DFT results

HISS+SOC predicts that Sc3Au2Al4 in C2/m, monoclinic has a calculated VBM–CBM gap of 0.00 eV.
r²SCAN gives the (10-10) face of HfPdIn in P-62m, hexagonal (film thickness 19.7 Å) an electronic DOS in a window of about ±0.2 eV centered on the Fermi energy of 0.516 states/eV per atom.
PET-MAD-S 1.6 (machine-learned potential) predicts that a Mo atom occupying a Ta lattice site (MoTa) in TaIr2Cu in P4/mmm, tetragonal (1 in every 8 substituted) has a substitution energy E_sub of 1.94 eV.
PBEsol predicts that Al2TeSSe in Cc has a formation energy of -0.72 eV/atom.
TM predicts that a Bi atom occupying a Sb lattice site (BiSb) (site 1 of 3) in Al2AsSb in Cm, monoclinic (1 in every 8 substituted) has an electronic DOS in a window of about ±0.4 eV centered on the Fermi energy of 0.322 states/eV per atom.
r2SCAN+rVV10 predicts that a P atom occupying a S lattice site (PS) in CoAl2S4 in I41/amd, tetragonal (1 in every 16 substituted) (remark: not the ground state; doubtful: the moment doesn't fit the electron count, so bands are partly filled on this k-mesh) has a total spin moment ms of the cell of 11.46 μ_B and a maximum site-projected spin moment of 2.413 μ_B.
HISS predicts that the (11-20) face of SnGe4S2Se3 in R3m, rhombohedral (film thickness 3.9 Å) has a CBM depth below vacuum of 3.73 eV.
PBEsol gives Zr6CuGaGe in P-6, hexagonal a formation energy of -0.44 eV/atom.
PBEsol predicts that a neutral Na vacancy (VNa) (site 2 of 2) in Na3Sr2CaSb2Bi in Amm2, orthorhombic (36-atom supercell, elemental reference states) has a formation energy E_f of 1.36 eV.
HSE06 predicts that the (0001) face of MgCu2Zn4 in R-3m, rhombohedral (film thickness 12.4 Å) has a calculated VBM–CBM gap of 0.00 eV.
HISS predicts that the (001) face of GaAl4N5 in Immm, orthorhombic (film thickness 7.2 Å) has a calculated minimum vertical band gap of 2.409 eV.
r²SCAN gives a Pb atom occupying a Co lattice site (PbCo) in Ta2Co in I4/mcm, tetragonal (1 in every 8 substituted) a substitution energy E_sub of 2.71 eV.
r2SCAN+SOC predicts that Pb substituting for Si in HfCu2Si2 in I4/mmm (1 in 10) has a substitution energy E_sub of 2.70 eV.
vdW-DF-cx gives SrPb3Cu2O6 in C2, monoclinic a maximum site-projected spin moment of 0.001 μ_B.
WC predicts that C substituting for O (3-fold site) in monoclinic BaBiO3 in C2/m (8.33% C) has an electronic DOS in a window of about ±0.4 eV centered on the Fermi energy of 0.186 states/eV per atom.
r2SCAN+rVV10 gives GeBi4STe6 in P-3m1 a lattice constant a of 4.303 angstrom and a lattice parameter c of 24.09 angstrom.
LDA gives the (11-20) surface of Al4AsSb3 in P3m1 (6.4 Å film) an ionization potential (IP) of 5.17 eV.
r²SCAN gives a neutral F vacancy (VF) (site 3 of 3) in PdAg2F5 in P-1, triclinic (32-site supercell) a mean outward NN displacement Δr around the defect of -0.311 angstrom and a largest displacement of a host atom of 0.710 angstrom.
LDA predicts that the (100) face of La5PSb4 in I4/mmm, tetragonal (film thickness 9.0 Å) (remark: doubtful: it includes the strain energy of another functional's geometry) has a surface energy σ of 1.07 J m-2.
r²SCAN predicts that the (010) face of Y2Zr2O7 (yttrium zirconate) in C2/m, monoclinic (film thickness 4.7 Å) has a CBM depth below vacuum of 1.52 eV.
r²SCAN gives the (001) face of HfZrCuSi4 in Cmcm, orthorhombic (film thickness 9.1 Å) an electronic DOS in a window of about ±0.2 eV centered on the Fermi energy of 0.424 states/eV per atom.
PBEsol predicts that an As atom occupying a Se lattice site (AsSe) (next to 2 Mg and 2 Zn) in Mg3Zn3S4Se2 in Cm, monoclinic (1 in every 6 substituted) has a total spin moment ms of the cell of 1 μ_B and a maximum site-projected spin moment of 0.336 μ_B.
r2SCAN+SOC gives neutral antisite La on the In sublattice (LaIn) (next to 2 In and 8 La) in La5In3 in C2/c, monoclinic (32-site supercell) an electronic DOS in a window of about ±0.4 eV centered on the Fermi energy of 1.030 states/eV per atom.
LDA gives Sb substituting for Sn (site 1 of 4) in SnSiGe2 in P3m1 (1 in 12) (remark: doubtful: it includes the strain energy of another functional's geometry) a substitution energy E_sub of 0.67 eV.